gaseous ScCl3(thf), name: trichloro(tetrahydrofuran)scandium by ωB97M-V//ωB97X-D3(BJ) -> Cl 3p share of the orbital emptied by vertical ionization 100 %, root-mean-square radius of the orbital emptied by vertical ionization 2.5 Å